Computed values

hafnium platinum telluride (HfPtTe4) (space group #12) / LDA (remark: doubtful: the cell and its end members may not have kept one structure) / energy relative to the composition-weighted average of PtTe2 and HfTe2 in their P-3m1 forms: 122.8 meV atom⁻¹